Calculated properties

At the binary-encounter-Bethe (BEB) theory on G0W0 levels//ωB97X-D3(BJ) level, gaseous SiF(NMe2) (name: (dimethylamido)fluorosilicon) (remark: not checked against measurements) shows an electron energy E_max at peak ionization cross section of 77 eV.
At the HSE06 hybrid DFT level, missing oxygen atom in amorphous In-Ga-Mg oxide with In, Ga and Mg in the atomic ratio 1:1:1 (avg. of 4 O sites, NN = 1 In + 1 Ga + 1 Mg) (remark: a learned potential made the glass; probably too shallow; leaves out levels buried in the valence band) shows a filled Kohn-Sham defect level relative to the conduction band minimum, charge 0 of -1.63 eV.
According to r2SCAN+rVV10, one Sr atom on free-standing monolayer 1H-WS2 with two neighbouring empty S columns (remark: not checked against measurements) has a cross-layer diffusion barrier starting at the landing site of 5.03 eV.
According to r2SCAN meta-GGA, Pt on Mo's site in Mo2N (I41/amd) (remark: not checked against measurements; the host's order may not be its lowest; the perfect host can distort, which makes this less sure; the ideal crystal is unstable in this method; may not be converged with the cell's size) has a solution energy of Pt relative to bulk Pt and bulk Mo of 1.00 eV.
According to r2SCAN+rVV10, the reaction GeCl4(g) → GeCl3* + Cl* (dissociative adsorption; GeCl3 goes to the Sn atom and Cl to the Ge atom) at neighbouring atoms of two dimers in one row (bare Ge and bare Sn) on otherwise H-covered Ge(001)-2×1 (2.56 nm² cell) (remark: this method missed its lab check on barriers; a lower path may exist) has a forward reaction barrier from the adsorbed state of 0.34 eV, a ΔE‡ measured from the infinitely separated reactants of -0.14 eV, an energy barrier of the reverse step of 2.26 eV and an overall reaction barrier, maximum energy rise from any state to a subsequent state of 0.34 eV.
According to HSE06 hybrid DFT, a Ta_Hf center in HfZrO₄ (#7) (spin-polarized, total moment 1 μB at charge state -2 and 0 μB at charge state -3) (remark: one charge is never the lowest (negative U); the carrier changes its orbital on the way; such barriers missed their lab check, and real ones can be far lower) has a Marcus electron-capture barrier, q = -2 of 0.07 eV.
At the DFT (PBEsol) level, the band of the Ta-O stretch of OH bonded to Ta (one mode per cell) at the reacting site after the step Ta-O-H* + HfCl4 → Ta-O-HfCl3* + HCl (earlier: TaCl5 binds at O-H and loses Cl as HCl, then H2O replaces the grafted group's Cl with OH, releasing HCl (four times)) on hydroxylated α-cristobalite SiO₂(101) (single silanols, 4.9 OH/nm²) (computational cell 1.6 nm² in area) (remark: the product may have lower forms) shows an average length of the stretching bonds of 1.867 Å.
According to HSE06 ΔSCF on r2SCAN geometries, an O atom (neighbours Ga at 1.85 Å (which has 4 O), Ga at 1.95 Å (4 O), In at 2.19 Å (6 O), Zn at 2.29 Å (4 O)) in non-crystalline In–Ga–Zn oxide with [In]:[Ga]:[Zn] = 2:1:1 (undefected host, quenched structure no. 8) (remark: not checked against measurements; a learned potential made the glass) has a ΔBE(O 1s) relative to the O mean in the defect-free film of 1.03 eV.
At the B2GP-PLYP-D3(BJ)//ωB97X-D3(BJ) level, the gas-phase dissociative ionization e⁻ + SiF3(iPr-amd) → SiF3⁺ + iPr-amd + 2 e⁻ (iPr-amd: N,N'-diisopropylacetamidinato) (remark: not checked against measurements) shows a reaction threshold energy from thermochemistry at 0 K of 13.95 eV.
According to optB86b-vdW on r2SCAN geometries, an Ir_N center in Ta₄N₃ (#139) (rocksalt superstructure with ordered vacancies, minimum over the inequivalent sites) (remark: not checked against measurements) has a heat of solution of iridium (references: bulk Ir, N₂) of 7.22 eV.
At the level of a mean-field microkinetic model on rev-vdW-DF2 (worse than guessing on published processes), Cu deposition on the (111) face of Cu via thermal ALD half-cycles of Cu(acac)2 and O₃ (doses: 10 Pa for 2 s then 100 Pa for 10 s, with 5 s purges, acac: acetylacetonate) (remark: this model missed its lab check; the growth of metal is probably false, as such processes give oxides; the precursor already loosens a ligand as it lands; the model has no sink for the precursor's carbon, so any that stays limits growth; saturation is unsure, as dense layers rebuild the surface; unlimited, CVD-like growth from an endless supply of gas, with solid C favoured) shows a net Cu loading per cycle at T = 400 °C of 480 atoms/nm².
According to r2SCAN on r2SCAN+rVV10 geometries, intact adsorbed WCl6 on amorphous HfO₂ surface at a coverage of 6.7 OH per nm² (coverage 0.84 × 10¹⁴ cm⁻²) (remark: one small patch, and a learned potential made the glass; at best metastable, as a reacted form is lower; a bond of the surface opens) has a vacuum level with the adsorbate relative to that of the adsorbate-free surface of 1.59 eV.